Computed values

Q: What does r2SCAN give for triclinic In4Hf2SnO12 (space group P1, No. 1)?
A: The onset of strong absorption (10 per μm) is 4.254 eV, the reflectance at 589 nm is 12.86 %, the refractive index at 589 nm is 2.118, the extinction coefficient at 589 nm is 0.000, the refractive index at 193 nm is 2.347 and the extinction coefficient at 193 nm is 0.742.

Task: estimate the PBEsol result for a slab cut parallel to the (11-20) plane of RuCo2PtAl4 (~8 Å slab cut parallel to the {110} planes of the cubic parent structure) (remark: doubtful).
Answer: density of states within about 0.2 eV of the Fermi level 0.587 states/eV per atom

Q: What does DD-PBE0 give for a neutral S vacancy (site 1 of 3) in Zn6S3Se2Te (space group Cm) (36-atom cell)?
A: The calculated widest gap near the Fermi level is 2.177 eV and the calculated gap between filled and empty levels is 2.177 eV.

Q: What does HSE06 give for the (110) surface of Fe2Pt4Ni3 (space group C2/m) (10.2 Å film)?
A: The work function is 4.49 eV.

Q: What does r2SCAN give for a vanadium atom occupying an indium lattice site in rock-salt InSe (12.5% V doping)?
A: The spin polarisation near the Fermi level is -4.78 % and the largest spin moment on one atom is 2.470 μB.

Task: estimate the HISS+SOC result for hexagonal PbAt2 (space group P6_3mc, No. 186).
Answer: electron effective mass 0.12 m_e

Q: What does r2SCAN give for a slab cut parallel to the (010) plane of MoRuNi (slab thickness of about 8 Å, indexed in the ordered cell, Ni atoms nearest the surface replaced with Co)?
A: The magnetic moment is 0.33 μB/atom.

Task: estimate the vdW-DF2 result for orthorhombic ordered GaAs0.5Sb0.5 (space group Pmn2_1, No. 31).
Answer: calculated gap between filled and empty levels 0.000 eV

Task: estimate the v2-sregTM result for a slab cut parallel to the (110) plane of RuPdGa2 (around 9 angstroms thick, outermost gallium swapped out for tin).
Answer: work function 4.32 eV

Q: What does PET-OMat-S (machine-learned potential) give for orthorhombic Ta2Nb2W5 (space group Immm, No. 71)?
A: The shear modulus (Hill average) is 78.08 GPa, the Young's modulus (Hill average) is 211.0 GPa, the highest zone-centre vibration of the computed cell is 226.9 cm⁻¹, the energy of mixing from Nb4W5 and Ta4W5 in the I4/mmm structure is -0.658 meV/atom, the Poisson's ratio (Hill average) is 0.351 and the longitudinal speed of sound in a polycrystal is 4.626 km/s.

Task: estimate the LDA result for the (100) surface of MgPb4Se5 (space group C2/m) (12.2 Å film).
Answer: calculated smallest direct gap 0.939 eV

Task: estimate the LDA result for Pb substituting for Al (site 6 of 7) in InAl7P2As6 (space group Pm) (1 in 14).
Answer: calculated widest gap near the Fermi level 0.324 eV and calculated gap between filled and empty levels 0.000 eV

Q: What does r2SCAN give for the (11-20) facet of hexagonal GeC (space group P-6m2, No. 187) (4.8 Å thick layer)?
A: The work function is 4.78 eV.

Q: What does PBEsol give for a neutral interstitial hydrogen atom in rhombohedral LaY4Se5 (space group R-3m, No. 166) (30 atoms/cell)?
A: The density of states within about 0.4 eV of the Fermi level is 0.464 states/eV per atom.

Q: What does LDA give for Ti4C3S (space group P63/mmc)?
A: The density of states within about 0.4 eV of the Fermi level is 0.271 states/eV per atom.

Task: estimate the MS-PBEl result for a niobium atom occupying a gallium lattice site in L12 Fe3Ga (sublattice concentration 1/8).
Answer: density of states within about 0.4 eV of the Fermi level 0.561 states/eV per atom, spin polarisation near the Fermi level -46.18 %, net spin moment of the cell 54.8 μB and largest spin moment on one atom 2.384 μB